First-principles data

r2SCAN+rVV10 gives Br₂FNb (space group C2/m) an atomic volume of 23.6 Å3/atom.
HSE06 hybrid DFT gives YIO4 (space group Pc) an atomic volume of 13.3 Å3/atom.
r2SCAN meta-GGA predicts that InLiMg₄ (space group Amm2) has an incompressibility of 38 GPa, a shear modulus μ of 22 GPa and a Young's modulus of 54 GPa.
r2SCAN+rVV10 gives H₆LiMnSr₂ (space group R3̄m) a density of 3.89 g/cm^3, an E_compound − E_competing phases of 27 meV atom⁻¹ and a cohesive energy Ec of 2.81 eV atom⁻¹.
HSE06 hybrid DFT predicts that La3BS6 (space group Cmc21) has a computed electronic band gap of 2.72 eV.
DFT (PBEsol) predicts that BH₃Na (space group C2/m) has a formation enthalpy of -0.31 eV atom⁻¹.
r2SCAN+rVV10 gives O₆TeZn₃ (space group R3) an electron band mass of 0.27 m₀.
linear response in PBEsol predicts that C₂LaRh (space group Amm2) has an electron-phonon coupling constant λ of 0.22.
r2SCAN meta-GGA gives LiZnP (space group F-43m) a density of 3.77 g/cm^3, an E_compound − E_competing phases of 139 meV atom⁻¹ and a cohesive energy Ec of 2.66 eV atom⁻¹.
Boltzmann equation in PBEsol predicts that sulvanite Cu₃NbTe₄ (temperature: 300) has an average lattice thermal conductivity at 300 K (PBEsol) of 5.50 W/(m·K).
r2SCAN meta-GGA gives Ac₂PdPt (space group Amm2) an E_compound − E_competing phases of 7 meV atom⁻¹ and an electronic DOS g(EF) of 0.63 per eV per atom.
phonons at Γ and the response to a field (r2SCAN+rVV10) predicts that S₂Sr (space group I4/mcm) (temperature: 300, carriers: holes, doping: 19) has a static dielectric constant used in AMSET of 9.1 and a ħω_po of 29 meV.
r2SCAN meta-GGA predicts that Li3Pd2Pt (space group R-3c) has a density of 8.71 g/cm^3, an E_compound − E_competing phases of 0 meV atom⁻¹, a cohesive energy Ec of 3.59 eV atom⁻¹ and an electronic DOS g(EF) of 0.37 per eV per atom.
r2SCAN meta-GGA gives N₅Sc₄Ta (space group R3̄m) a formation enthalpy of -2.01 eV atom⁻¹.
r2SCAN meta-GGA gives BaIn₄P₄Sr (space group P3̄m1) an atomic volume of 27.3 Å3/atom.
PBEsol, from the optical spectrum gives NaCaAl4 (space group F-43m) (wavelength: 633, thickness: 10) a conduction-electron plasma energy of 6.44 eV.
r2SCAN+rVV10 gives Bi₂NaS₄Tl (space group P2/m) an electron density-of-states effective mass of 0.19 m₀, a lightest principal electron mass of 0.19 m₀, an electron effective mass in the heaviest direction of 0.25 m₀, an energy separation to the next conduction band at the CBM of 0.54 eV, a hole DOS mass of 0.17 m₀ and a mh* along the lightest direction of 0.14 m₀.
r2SCAN meta-GGA predicts that Ac₃CuGeO₇ (space group P6₃) has a high-frequency dielectric constant of 4.25, a lowest zone-center optical phonon frequency of 65 cm⁻¹, a frequency of the highest optical mode at the Γ point (LO–TO splitting included) of 763 cm⁻¹ and a mean polar phonon frequency of 141 cm⁻¹.
DD-r2SCANH with spin-orbit coupling gives Cl₆KNb (space group F4̄3m) a difference between the lowest direct and fundamental band gaps (E_dir − Eg) in DD-r2SCANH of 0.00 eV.
HSE06 hybrid DFT gives Cs2InBrF4 (space group P4/mmm) a computed minimum direct energy gap of 3.54 eV.
PET-OMAD, anharmonic (SCPH), static frequency at 300 K (on a structure that the potential relaxed and DFT didn't) gives CaCl₃Cu (space group C2/m) (temperature: 300) a static SCPH frequency of the lowest zone-center optical mode at 300 K using an MLIP of 19 cm⁻¹.
r2SCAN+rVV10 predicts that CsGaSe₂-mC16 has a static relative permittivity of 7.6.
r2SCAN+D4 predicts that BiBr₂LaO₂ (space group P2₁/m) has a static relative permittivity of 19.3.
r2SCAN meta-GGA gives Ga₃NbO₁₄Ra₃Si₂ (space group P321) (remark: without LO-TO splitting) a maximum zone-center phonon frequency (no LO-TO splitting) of 998 cm⁻¹.
HSE06 hybrid DFT predicts that SrHgTi2O6 (space group P42/nmc) has a computed electronic band gap of 3.08 eV.
r2SCAN+rVV10 predicts that CuGa3P2S2 (space group P-4m2) has a static relative permittivity of 10.7.
r2SCAN+rVV10 gives Ga₃PTe₃ (space group Pc) a formation enthalpy of -0.39 eV atom⁻¹.
r2SCAN+rVV10 predicts that Bi₂In₃ (space group P3̄m1) has a density of 8.04 g/cm^3, a cohesive energy Ec of 2.55 eV atom⁻¹ and an electronic DOS g(EF) of 0.398 per eV per atom.
HSE06 hybrid DFT gives LaBi2O4I (space group P4/mmm) a computed electronic band gap of 2.09 eV.
r2SCAN meta-GGA gives AgTb₂Zn (space group P4/mmm) an atomic volume of 23.1 Å3/atom.
r2SCAN+rVV10, for the best-conducting or the mean polarisation gives As₂RbRh₂ (space group I4/mmm) a lowest plasmon excitation energy (polarization-averaged or polarized along the best-conducting direction) of 14.11 eV.
r2SCAN meta-GGA gives Hg₂Nb₂O₇ (space group P4₁2₁2) (remark: without LO-TO splitting) a maximum zone-center phonon frequency (no LO-TO splitting) of 879 cm⁻¹.